Na substituting for Zr in ZrTiSn [P4/nmm] (1 in 8) was studied in HSE06 hybrid DFT, where its substitutional energy equals 2.05 eV.

Within r²SCAN+D3(BJ), Cd on the vanadium site (site 2 of 2) in V2TiMoS8 [Pmm2] (1/4 substitution) is found to have a cell parameter a of 3.262 Å, a unit-cell edge length b of 12.02 Å, a c lattice constant of 5.698 Å, a ⟨d_NN⟩ (dopant site, 6-fold coordination) of 2.583 Å and a change in cell volume per atom of 4.595 %.

Within DFT (PBEsol), In substituting for Sn in ScPt9Sn2 [P4/mmm] (1 in 4) is found to have a substitutional energy of 0.02 eV.

Al on the Zn site in Sc2TiZnN [P2/m] (1/6 substitution) was studied in r2SCAN meta-GGA, where its cell parameter a equals 4.134 Å, its unit-cell edge length b equals 4.361 Å, its c lattice constant equals 4.363 Å, its ⟨d_NN⟩ (dopant site, 12-fold coordination) equals 3.029 Å and its change in cell volume per atom equals 0.212 %.

Within SevenNet-0 (machine-learned potential), TaPt [Pmma] is found to have a V/N of 16.5 Å^3/atom.

Ta4Nb5 [P-3m1] was studied in PET-OMat-S (machine-learned potential), where its arithmetic mean of the Voigt and Reuss shear moduli equals 17.46 GPa, its aggregate Young's modulus Y (VRH) equals 50.69 GPa, its elastic constant C11 equals 196.1 GPa, its elastic constant C12 equals 156.5 GPa, its elastic constant C13 equals 170.8 GPa and its elastic constant C33 equals 191.1 GPa.

Within vdW-DF-C09, the (110) surface of CaYPt2 [P4/mmm] (7.3 Å film) is found to have a work function Φ of 3.01 eV.

AgSb3(10-10) surface [R-3m] (t_film = 12.1 Å) was studied in HSE06 hybrid DFT, where its calculated E_gap equals 0.00 eV.

Within HSE06 hybrid DFT, a neutral Y vacancy in L12 YPd3 (32-atom cell, Pd-rich growth conditions) (remark: doubtful: it includes the strain energy of another functional's geometry) is found to have an E_f of 1.65 eV.

Within AM05, HfV2O6(1 1 0) surface [C2/m] (t_film = 12.9 Å) is found to have an electron affinity (EA) of 4.19 eV.

Within HISS, Sr3Al2Ge2(0 1 0) surface [Immm] (t_film = 12.0 Å) is found to have an electronic DOS in a window of about ±0.2 eV centered on the Fermi energy of 0.319 states/eV per atom.

RbCl2F(1 1 0) surface [P4/mmm] (t_film = 14.0 Å) was studied in r²SCAN+rVV10, where its surface formation energy equals 0.17 J/m².

HfMoO5 [Pm] was studied in r2SCAN meta-GGA, where its V/N equals 12.9 Å^3/atom.

Within DFT (PBEsol), Hf on the Ca site (site 2 of 3) in ordered Sr0.375Ca0.625 [Cmmm] (1/20 substitution) is found to have a substitutional energy of 2.45 eV.

The (10-10) surface of Zr6CN2 [P-31m] (9.8 Å film) was studied in r2SCAN meta-GGA, where its surface formation energy equals 2.00 J/m².

Within r2SCAN meta-GGA, Ni8SnAs2(0 0 1) surface [P-1] (t_film = 18.0 Å) is found to have a mean NN distance of 2.331 Å, an extent of the slab's atomic coordinates along the surface normal of 16.31 Å and a shortest nearest-neighbor distance of 2.266 Å.

Within DFT-LDA, ZrS2Br2 [P-1] (remark: doubtful) is found to have an electron effective mass m* of 2.34 m_0.

ScAl2N3 [P-6m2] was studied in DFT (PBEsol), where its calculated widest band gap in the vicinity of the Fermi level equals 2.298 eV and its calculated energy gap between occupied and unoccupied states equals 2.298 eV.

Ti substituting for Zr (15-fold site) in MgZr3N [Cmcm] (1 in 18) was studied in r2SCAN meta-GGA, where its electronic DOS in a window of about ±0.4 eV centered on the Fermi energy equals 0.613 states/eV per atom.

Within HSE06 hybrid DFT, BaSrTl2I6 [R3] is found to have a calculated E_gap of 4.29 eV.

Co5Pd(1 1 0) surface [P4/mmm] (t_film = 5.4 Å) was studied in MEAM (force field), where its surface formation energy equals 2.25 J/m².

Within r²SCAN+D3(BJ), Hf substituting for Ga (site 1 of 2) in GaSe [P-6m2] (1 in 16) is found to have a substitutional energy of 1.02 eV.

Within r2SCAN meta-GGA, Mg2Al3GaO8 [Cm] is found to have an average bond length from Al to its 4 closest atoms of 1.877 Å and an average bond length from Ga to its 4 closest atoms of 1.957 Å.

BaRu2Ge2(1 0 0) surface [Fddd] (t_film = 9.5 Å) was studied in DFT (PBEsol), where its surface formation energy equals 1.43 J/m².